Computed values

PET-OMat-S (machine-learned potential) gives CaLa2AuAl3Ge2 (Amm2) (remark: without LO-TO splitting) an ω_max(Γ) of 267 1/cm.
DFT-r2SCAN gives K2SnWO6 (Fm-3m, cubic) (remark: without LO-TO splitting) an ω_max(Γ) of 907 1/cm.
DFT-r2SCAN gives GaAl2BP4 (Pmm2, orthorhombic) (remark: without LO-TO splitting) an ω_max(Γ) of 645 1/cm.
PET-OMat-S (machine-learned potential) gives WSi2C3 (Imm2, orthorhombic) (remark: without LO-TO splitting) an ω_max(Γ) of 742 1/cm.
DFT-HSE06 predicts that CoNi2Ga (P4/mmm, tetragonal) (remark: doubtful; without LO-TO splitting) has an ω_max(Γ) of 274 1/cm.
SevenNet-l3i5 (machine-learned potential) gives MgV2Te4 (C2/m, monoclinic) (remark: without LO-TO splitting) an ω_max(Γ) of 226 1/cm.
DFT-PBEsol gives LaCo3Pd2 (Cmmm) (-3% uniaxial strain along [010], other dimensions held) (remark: without LO-TO splitting) an ω_max(Γ) of 312 1/cm.
DFT-PBEsol gives Y10CuAu (I4/mmm) (remark: without LO-TO splitting) an ω_max(Γ) of 153 1/cm.